Computed values

Task: estimate the PBE+D3(BJ) result for WMoS₃Se (P3m1, No. 156) ((0001)-plane biaxial strain: -1.5%).
Answer: length of lattice vector a 3.133 Å, lattice constant c 12.34 Å, mass density 7.203 g/cm³, mean nearest-neighbour (NN) spacing 2.416 Å, shortest bond length from W to its first coordination sphere 2.403 Å and largest W–ligand distance in the first coordination shell 2.404 Å

Task: estimate the DFT (PBE) result for BaSrHf₂O₆ (Cmmm, No. 65).
Answer: polycrystalline shear modulus in the Voigt-Reuss-Hill approximation 94.84 GPa, modulus of elasticity (Hill average) 234.9 GPa, ν_H 0.238, longitudinal acoustic velocity (polycrystalline average) 5.967 km/s and polycrystalline transverse sound velocity 3.497 km/s